Within hybrid DFT (HSE06), Rh$_{\mathrm{Si}}$ in beta-SiC (3C polytype, charge 0, spin 1/2, about C3v symmetry, nucleus: Si with 4 C at 1.86 to 1.89 Å, 3.1 Å from the atom with the most spin, mean of 3 alike) (remark: the isotropic part lacks core polarization) is found to have a smallest-magnitude principal value of the ²⁹Si hyperfine tensor of 12.7 MHz, a middle principal silicon-29 HFC value by magnitude of 13.5 MHz and a largest-magnitude principal value of the ²⁹Si hyperfine tensor of 14.2 MHz. Within hybrid DFT (HSE06), Sr on Hf's site next to a vacancy of O in monoclinic HfO2 (P21/c) (charge +1, spin 1/2, on the O site with 3 Hf at a mean 2.08 Å, about C1 symmetry, nucleus: O with 2 Hf at 2.06 to 2.21 Å and 1 Sr at 2.34 Å, with the most spin) (remark: this charge is never the stable one) is found to have a ¹⁷O hyperfine coupling (A$_{xx}$ + A$_{yy}$ + A$_{zz}$)/3 of -56.0 MHz, a ¹⁷O anisotropic hfi parameter (A∥ − a)/2 of -108 MHz, a ¹⁷O quadrupolar coupling constant C$_Q$ of -12.9 MHz, a quadrupole asymmetry parameter of 0.14, a Voronoi spin population of the atom of 0.717 electrons and an atomic s spin population ρ$_s$ (PAW sphere) of 0.012 electrons. Within r2SCAN+rVV10, the reaction La-O + CH3OH → La-OCH3 + H-O of one molecule with one La-O bond in La$_2$O$_3$ with an amorphous structure (site: one bond selected for low TS energy, length: 2.37 Å, attacked La neighbours: 5 O, leaving O neighbours: 4 La, angles to the bond at O: 103°, 112°, 139°) (remark: this method missed its lab check on reaction energies; a learned potential made the glass; other bonds change too; the search is unsure in glasses with a metal; the molecule falls apart with no barrier; the attacked bond doesn't fully break) is found to have a reaction energy ΔE referenced to the isolated molecule and the bare glass, negative if favorable of -0.83 eV. Within r2SCAN+rVV10, the etch step (*N)SiF3 + HF(g) → *NH + SiF4(g) (HF breaking the last Si-N back bond; once the site has reacted with 2 HF) on a-Si$_3$N$_4$ (NH$_2$ areal density = 4.3 nm⁻², NH areal density = 4.3 nm⁻²) (initial d(Si-F) = 1.58, 1.58, 1.58 Å and d(Si-N) = 1.67 Å at the reacting Si, 1.67 Å bond broken, cell area 1.16 nm²) (remark: its edge-sharing tetrahedra may be unusually reactive; one patch of a glass that a learned potential made; one site of one small amorphous model; the surface is metastable, as it has a lower form) is found to have a final-state length of the newly formed N–H bond of 1.01 Å. Within RPBE, NbN (Fm$\bar{3}$m) (relaxed (110)[1$\bar{1}$0] shear, constant hydrostatic P = 8 GPa, stress and strain measured from the pressurized state) (remark: not checked against measurements; in r2SCAN the structure is unstable, or nearly so, even before it's strained; earlier instabilities weren't tested) is found to have a τ$_{ideal}$ (true shear stress, first peak) of 26.5 GPa and an engineering shear strain γ at the ideal shear strength of 17.5 %. Within hybrid DFT (HSE06), Ga on In's site next to Ga on In's site in bixbyite In2O3 (Ia-3) (charge +1, spin 1/2, on the In site with 6 O at a mean 2.18 Å and the In site with 6 O at a mean 2.19 Å, about C1 symmetry, nucleus: Ga with 5 O at 1.90 to 2.06 Å, part of the defect, 2.75 Å from the atom with the most spin) (remark: the sign means little, as η is near 1) is found to have a nuclear quadrupole coupling constant (NQCC) of gallium-69 of 13.6 MHz and a quadrupole asymmetry parameter of 0.91. Ni$_{\mathrm{i}}$ in zircon (ZrSiO$_4$) (each chemical potential set to the energy per atom of the pure element) was studied in hybrid DFT (HSE06) (remark: a lower state may be missing; a hybrid suits this metal reservoir poorly; not checked against measurements), where its formation energy for E$_F$ in the middle of the band gap equals 2.02 eV, its favored charge state for the Fermi level at the gap center equals 2 e, its E$_f$(q = +3, E$_F$ = E$_{VBM}$) equals -4.75 eV, its E$_f$(q = +2, E$_F$ = E$_{VBM}$) equals -4.44 eV, its E$_f$(q = +1, E$_F$ = E$_{VBM}$) equals -1.02 eV and its E$_f$(q = 0, E$_F$ = E$_{VBM}$) equals 4.04 eV. A Ga atom (bonded to 4 O; 3.88 Å from the defect) at an O vacancy (charge +2; the missing O was bonded to 2 Ga and 1 Zn; nearest metals Ga at 2.0 Å, Ga at 2.1 Å, Zn at 2.5 Å, Ga at 3.6 Å and Zn at 3.7 Å) in amorphous Ga-Zn oxide (Ga:Zn = 5:1) was studied in DFT (r2SCAN) (remark: such values missed their lab check; a learned potential made the glass), where its nuclear quadrupole coupling constant C_Q of ⁷¹Ga equals -20.8 MHz and its η (EFG) equals 0.86. Within DFT (r2SCAN), GaP (F-43m) with Si on 1.56% of the P sites (3.9×10²⁰ cm⁻³) (periodic array of neutral dopants, at the undoped r2SCAN lattice) (remark: the same calculation in HSE06 missed its lab check) is found to have a Δm*$_{opt}$/m*$_{opt}$ due to SOC (undoped host, rigid bands, same p) of 7 %. Within optB86b-vdW, monolayer SnS2 on a polar monolayer of α-In2Se3-type In2Te3 (2×2 on √3×√3 cells, rotated by 30°, the polar layer strained to fit, the polar layer's dipole towards SnS2, which lies on its fourfold side) (remark: not checked against measurements; rough, as the gap is nearly or fully closed) is found to have an electric potential of the vacuum above relative to the vacuum below of 0.022 V. *CH$_3$CH$_2$I → *CH$_3$CHI + *H on PF$_3$*-precovered Rh(111), 3.0 PF$_3$* nm⁻² (A = 1.01 nm²) was studied in harmonic transition-state theory on rev-vdW-DF2 (remark: this method missed its lab check on clean surfaces' barriers; the barrier may be too high, as the path starts above the reactants' lowest state; any barrier to entering the layer is left out; only an estimate, as no saddle converged; may be too fast, as any rise to the separated fragments isn't counted; a reactant or product has no intact minimum; further bonds break past the saddle), where its log10(s$_r$) at 300 °C, with s$_r$ the reactive sticking coefficient without blocking by the layer equals 0.0. The F–vacancy complex in Pd (Fm$\bar{3}$m) (F coordination: 12 Pd, incl. E$_f$(vacancy), F source: HF, H$_2$ released) was studied in RPBE on rescaled r2SCAN geometries (remark: not checked against measurements; run without spin, though r2SCAN would give the crystal moments), where its solution energy without ZPE correction equals 2.87 eV and its ZPE-corrected solution energy (ZPE from r2SCAN) equals 2.78 eV. Within PBEsol on HSE06 geometries, Cl on O's site next to Sc on Zr's site in monoclinic ZrO2 (P21/c) (charge -1, spin 1/2, on the O site with 3 Zr at a mean 2.09 Å, about C1 symmetry, nucleus: Zr with 7 O at 2.07 to 2.28 Å, 3.14 Å from the atom with the most spin) is found to have a Voronoi spin population of the atom of 0.157 electrons. Within hybrid DFT (HSE06), N on O's site with added H near the interface of amorphous HfO2 on amorphous InGa3Zn2O8 (0.6 Å into the amorphous InGa3Zn2O8 from interface 1) (remark: one site in one model; the passivant doesn't stay bonded at the defect) is found to have a total spin magnetic moment (q = +4) of 0.00 Bohr magnetons. C2H6 adsorbed on amorphous Al2O3 with 7.2 F per nm² (coverage 0.90 per nm², intact) was studied in ωB97M-V//r2SCAN+rVV10 (remark: not checked against measurements; one small patch, and a learned potential made the glass; the surface is metastable, as it has a lower form), where its binding energy to the surface (negative if bound) equals -0.37 eV. Within r2SCAN+rVV10, the band of the twist of CH2 bonded to two C (mixed with the twist of CH2 bonded to C and N; the higher in wavenumber of 2 such; one mode per cell) at the reacting site after the step O-H* + SiMe3(NC4H8) → O-SiMe2(NC4H8)* + CH4 on amorphous SiO$_2$ surface carrying 4.1 × 10¹⁴ OH/cm² (simulation cell of 1.5 nm²) (remark: not checked against measurements; one small patch, and a learned potential made the glass; the product may have lower forms) is found to have an infrared intensity per cell for polarization perpendicular to the surface of 0.2 km/mol. An O atom (neighbours Ga at 1.86 Å (which has 4 O), In at 2.06 Å (5 O), In at 2.21 Å (6 O)) in amorphous InGaZnO4 (defect-free, quenched sample 8, rearranged to a lower form, 1 eV broadening, energy scale calibrated to ZnO's measured peak) was studied in LAK with a full core hole on r2SCAN geometries (remark: such values missed their lab check; a learned potential made the glass), where its photon energy at which the O K-edge absorption cross section first reaches 0.25 Mb equals 531.32 eV, its centroid energy of the O K-edge absorption spectrum between 528 and 548 eV equals 538.62 eV, its energy of the 1st of 3 peaks in the oxygen K-edge X-ray absorption spectrum equals 532.9 eV, its O K-edge photoabsorption peak location (no. 2 of 3) equals 537.9 eV and its O K-edge XANES peak position (peak 3 of 3) equals 545.5 eV. Within transition-state theory on r2SCAN+rVV10, an isolated Ti adatom on Cu(110) under 3% biaxial compressive strain (remark: not checked against measurements; the adatom is metastable, as it's lower once it enters or rearranges the surface) is found to have a single-path hopping rate in the most favourable direction at 25 °C of 2.5e+09 s⁻¹, a single-path hopping rate in the most favourable direction at 100 °C of 1e+10 s⁻¹, a single-path hopping rate in the most favourable direction at 250 °C of 5e+10 s⁻¹ and a single-path hopping rate in the most favourable direction at 400 °C of 1.2e+11 s⁻¹. Within DFT (r2SCAN), the P$_{\mathrm{Te}}$–v$_{\mathrm{Zn}}$ complex in cubic ZnTe (ground-state configuration in each charge state) (remark: the pair may not be bound; not checked against measurements) is found to have a relaxation volume in charge state -3 with the Fermi level at the valence band maximum of -30.9 Å3, a defect relaxation volume in charge state -3 at E$_F$ = E$_{CBM}$ of -79.5 Å3, a change in formation energy per unit tensile biaxial strain in the (001) plane for charge state -3 with the Fermi level at the valence band maximum of 88 meV/%, a minimum ∂E$_{form}$/∂ε over orientations, uniaxial tension along [110] with lateral relaxation, charge state -3, Fermi level at E$_v$ of 40 meV/% and an upper limit over orientations of the formation energy vs. tensile strain slope, uniaxial stress along [110], charge -3, Fermi energy at the valence band edge of 47 meV/%. Within HISS, an In vacancy close to the interface between HfO$_2$ and the In-terminated InAs(001) surface (0.2 Å into the InAs from interface 2, the lower cation-terminated (001) face of InAs against HfO2, at a site bonded to 2 As + 3 O, Fermi level at the VBM of InAs, against tetragonal In) (remark: one site in one model; includes a wider rearrangement of the stack; the defect moves or rebonds away from this site; a hybrid's energy for a metal is a doubtful reference; not checked against measurements) is found to have a ΔH$_f$ (q = -1) of 3.21 eV and a ΔH$_f$ (q = -2) of 4.03 eV. Within DFT (r2SCAN), Zr$_{\mathrm{Ir}}$ in IrAl (Pm$\bar{3}$m) (remark: a structure wasn't relaxed in its final electronic state) is found to have a net Bader charge of zirconium of 0.94 e, a μ(Zr) of 0.95 Bohr magnetons, a trace of the relaxation volume tensor of 10.3 Å3, a minimum Zr-Al distance of 2.70 Å and a minimum Zr-Ir distance of 2.99 Å. the pre-reaction complex of the gas-phase protolysis ReCl$_5$ + CH$_3$OH → Re(CH$_3$O)Cl$_4$ + HCl (triplet multiplicity) was studied in ωB97X-V, where its Re-Cl bond length (bond that breaks during the reaction) equals 2.33 Å, its Mayer bond order for the rhenium–chlorine bond that undergoes cleavage in the reaction equals 0.97, its H-O bond length (bond that breaks during the reaction) equals 0.97 Å, its Mayer bond order for the hydrogen–oxygen bond that undergoes cleavage in the reaction equals 0.92, its r_Re–O (bond formed during the reaction) equals 2.20 Å and its Re–O Mayer BO (bond made in the reaction) equals 0.38. An O atom (bonded to 1 In and 2 Ga; 3.84 Å from the defect) at an O vacancy holding one H (charge +1; as H on metal; the missing O was bonded to 1 In and 2 Ga; nearest metals Ga at 1.8 Å, Ga at 1.9 Å, In at 2.1 Å, Ga at 3.0 Å and Ga at 3.3 Å) in In-Ga-O in the amorphous phase (In:Ga at. ratio 1:2) was studied in LAK on r2SCAN geometries (remark: such values missed their lab check; a learned potential made the glass), where its ¹⁷O quadrupole coupling constant (C_Q) equals 5.00 MHz. an isolated Bi adatom on θ-TaN (0001) whose next N sites are all taken by NH was studied in transition-state theory on rev-vdW-DF2 (remark: the same calculation in r2SCAN+rVV10 missed its lab check on barriers; it may desorb before it hops; it has partly or wholly broken a bond of the surface; an idealized termination; the prefactor is assumed, and may be tenfold off), where its single-path hopping rate in the most favourable direction at 25 °C equals 2.8e-08 s⁻¹, its single-path hopping rate in the most favourable direction at 100 °C equals 0.00043 s⁻¹, its single-path hopping rate in the most favourable direction at 250 °C equals 27 s⁻¹ and its single-path hopping rate in the most favourable direction at 400 °C equals 14000 s⁻¹.